Calculated properties

DFT (PBEsol) predicts that trigonal Ga2PAs (P3m1) (+4.5% biaxial strain in the (0001) plane) has an average volume per atom of 22.9 Å³/atom.